1. 4H-SiC (P63mc) with O on 1.56% of the C sites (7.6×10²⁰ cm⁻³), periodic array of neutral dopants, site beside 4 Si (quasi-cubic), at the undoped r2SCAN lattice, site symmetry m, no spin-orbit coupling: r2SCAN meta-GGA (remark: not checked against measurements; another form is close in energy, and other methods may prefer it) calculated mean energy of the impurity band in the gap (above the valence band edge) 1.03 eV, calculated bottom of the impurity band in the gap (above the valence band edge) 0.86 eV, calculated top of the impurity band in the gap (above the valence band edge) 1.11 eV, filling of the impurity band in the gap 100 %, share on O of the impurity band in the gap 18 %, share on O's neighbors of the impurity band in the gap 37 %
2. β-Ga₂O₃ (C2/m) containing La_Ga defects at 6.3×10²⁰ cm⁻³ (1.67% of all Ga sites), periodic array of neutral dopants, site beside 6 O, at the undoped r2SCAN lattice, no spin-orbit coupling: TASK on r2SCAN geometries (remark: not checked against measurements) calculated mean energy of the impurity band in the gap (above the valence band edge) 0.11 eV, calculated bottom of the impurity band in the gap (above the valence band edge) 0.10 eV, calculated top of the impurity band in the gap (above the valence band edge) 0.14 eV, filling of the impurity band in the gap 100 %, share on La of the impurity band in the gap 6 %, share on La's neighbors of the impurity band in the gap 49 %
3. hexagonal 2H-MoSe₂ (P63/mmc) with Mo sites 4.17% occupied by Hf (6.7×10²⁰ dopants/cm³), bulk layered crystal, periodic array of neutral dopants, at the undoped r2SCAN+rVV10 lattice, no spin-orbit coupling: HSE06 on r2SCAN+rVV10 geometries (remark: not checked against measurements; its carriers are neither clearly free nor bound; the valence band edge is ill-defined) calculated mean energy of the impurity band in the gap (above the valence band edge) 0.10 eV, calculated bottom of the impurity band in the gap (above the valence band edge) 0.05 eV, calculated top of the impurity band in the gap (above the valence band edge) 0.21 eV, filling of the impurity band in the gap 6 %, share on Hf of the impurity band in the gap 9 %, share on Hf's neighbors of the impurity band in the gap 10 %
4. α-Ga₂O₃ in space group R-3c with Sb on 1.56% of its Ga sites, N(Sb) = 6.5×10²⁰ cm⁻³, periodic array of neutral dopants, at the undoped r2SCAN lattice, no spin-orbit coupling: TASK on r2SCAN geometries (remark: not checked against measurements) calculated mean energy of the impurity band in the gap (above the valence band edge) 2.82 eV, calculated bottom of the impurity band in the gap (above the valence band edge) 2.77 eV, calculated top of the impurity band in the gap (above the valence band edge) 2.83 eV, filling of the impurity band in the gap 100 %, share on Sb of the impurity band in the gap 35 %, share on Sb's neighbors of the impurity band in the gap 54 %
5. tetragonal SnO₂ (P42/mnm) with 2.08% of the O atoms replaced by I (1.1×10²¹ cm⁻³), periodic array of neutral dopants, at the undoped r2SCAN lattice, site symmetry m, no spin-orbit coupling: r2SCAN meta-GGA (remark: not checked against measurements; another form is close in energy, and other methods may prefer it) calculated mean energy of the impurity band in the gap (above the valence band edge) 0.23 eV, calculated bottom of the impurity band in the gap (above the valence band edge) 0.08 eV, calculated top of the impurity band in the gap (above the valence band edge) 0.37 eV, filling of the impurity band in the gap 100 %, share on I of the impurity band in the gap 25 %, share on I's neighbors of the impurity band in the gap 4 %
6. MgZnO2 (Pmc21) with Zr on 12.5% of the Zn sites (2.6×10²¹ cm⁻³), ordered alloy, periodic array of neutral dopants, at the undoped r2SCAN lattice, no spin-orbit coupling: r2SCAN meta-GGA (remark: not checked against measurements; the host is distorted throughout the cell; the valence band edge is ill-defined) calculated mean energy of the impurity band in the gap (above the valence band edge) 1.83 eV, calculated bottom of the impurity band in the gap (above the valence band edge) 1.30 eV, calculated top of the impurity band in the gap (above the valence band edge) 2.04 eV, filling of the impurity band in the gap 100 %, share on Zr of the impurity band in the gap 2 %, share on Zr's neighbors of the impurity band in the gap 2 %
7. P63mc 4H-SiC with 6.25% Te occupancy of the Si sublattice (3.0×10²¹ cm⁻³), periodic array of neutral dopants, site beside 4 C (quasi-cubic), at the undoped r2SCAN lattice, site symmetry m, no spin-orbit coupling: HSE06 on r2SCAN geometries (remark: not checked against measurements; its carriers are neither clearly free nor bound) calculated mean energy of the impurity band in the gap (above the valence band edge) 2.31 eV, calculated bottom of the impurity band in the gap (above the valence band edge) 1.32 eV, calculated top of the impurity band in the gap (above the valence band edge) 2.81 eV, filling of the impurity band in the gap 94 %, share on Te of the impurity band in the gap 35 %, share on Te's neighbors of the impurity band in the gap 35 %